Computed values

## TaSeBr [C2/m, no. 12]
r²SCAN results
theoretical electronic band gap: 0.41 eV

## CsCoO2 [C2, no. 5]
r²SCAN+U results
mean atomic volume: 18.9 Å^3/atom

## Tl3W2Br9 [P-3m1, no. 164]
r²SCAN+rVV10 results
ρ: 6.75 g/cm³
atomization energy per atom: 3.27 eV/atom

## GdMnRuH6 [F-43m, no. 216]
r²SCAN results
magnetic moment: 0.33 μ_B/atom

## CoGeF8 [Imm2, no. 44]
r²SCAN+U results
ΔEf: -2.08 eV/atom

## CaNiAs [P-6m2]
r²SCAN results
mean atomic volume: 19.3 Å^3/atom

## Cd3ZnS4 [P-43m]
r²SCANh results
magnetic moment: 0.00 μ_B/atom

## Cs2Fe2O3Cl2 [R32]
PBE results
ΔEf: -1.57 eV/atom

## GdGaAl [P63/mmc]
r²SCAN results
rigidity modulus: 50 GPa
Young's modulus: 121 GPa

## Gd5Ni3 [P63/mcm]
PBE results
magnetic moment: 0.00 μ_B/atom

## Ca2BeN2 [I4/mmm, no. 139]
HSE06 results
theoretical minimum direct energy gap: 2.10 eV

## Ba2PdIrO6 [Fm-3m, no. 225]
r²SCAN results
mean atomic volume: 13.9 Å^3/atom

## Ti2Co2Si [Immm, no. 71]
r²SCAN results
ρ: 6.12 g/cm³
signed distance to the hull of all other phases (positive above): 165 meV per atom
atomization energy per atom: 5.16 eV/atom
DOS at EF: 1.14 per eV per atom

## Yb2PdGe6 [Amm2, no. 38]
the free ion's multiplets results
effective magnetic moment of the free f ion at room temperature: 4.5 μB

## CsMnAlF6 [Imma, no. 74]
r²SCAN+U results
magnetic moment: 0.00 μ_B/atom

## TiVCl4 [P2/c, no. 13]
r²SCAN+U+rVV10 results
mean atomic volume: 22.2 Å^3/atom

## Ag2Fe2SeS3 [P21], transition: Néel
r²SCAN fit to orders, mean field results
mean-field T_N from exchange constants fitted to magnetic orderings: 1720 K

## UWC2 [Pnma, no. 62]
r²SCAN results
ΔEf: -0.38 eV/atom

## Cs2CoO3 [C2/m, no. 12]
r²SCAN+U results
ρ: 4.27 g/cm³
signed distance to the hull of all other phases (positive above): 89 meV per atom

## Cr5O12 [Pbcn, no. 60], element: Li
r²SCAN+U results
average Li intercalation voltage: 3.18 V
Li intercalation capacity: 58 mAh/g

## Cs2KCuF6 double perovskite
r²SCAN results
maximum spin polarization of the current over all directions: 0.0 %
max. AM spin splitting: 0.00 eV
mean altermagnetic spin-splitting energy ⟨ΔE⟩: 0.000 eV

## Ho5Th3S6 [R-3m]
r²SCAN results
mean atomic volume: 24.0 Å^3/atom

## Li3H(NH2)2 [P1, no. 1]
r²SCAN results
magnetic moment: 0.00 μ_B/atom

## Ir2B3 [Cm], no spin
r²SCAN results
incompressibility: 275 GPa

## RbMg8Se8Br [Pmc21]
r²SCAN results
magnetic moment: 0.00 μ_B/atom

## distorted infinite-layer CaFeO2
r²SCAN+U+rVV10 results
theoretical electronic band gap: 2.18 eV

## TlGaAlF7 [C2/m, no. 12]
r²SCAN+rVV10 results
mean atomic volume: 13.2 Å^3/atom

## Mg6Sn2Si [Immm, no. 71]
r²SCAN results
magnetic moment: 0.00 μ_B/atom

## CrReMn2H2 [C2/m, no. 12]
PBE results
rigidity modulus: 159 GPa
Young's modulus: 395 GPa

## CsCl-type CsAu [Pm-3m]
PBE results
ΔEf: -0.32 eV/atom

## SrCaHf2O6 [R3]
a fit to the RPA's screening (on r²SCAN's bands) results
range-separation parameter μ: 1.44 Å⁻¹

## EuPtCd [Pnma, no. 62]
r²SCAN results
maximum local magnetic moment: 6.77 μB
magnetisation μ0M: 1.18 T
Fermi-level spin polarization magnitude: 45 %
energy of the lowest non-ferromagnetic order relative to the ferromagnetic state: 9 meV per magnetic atom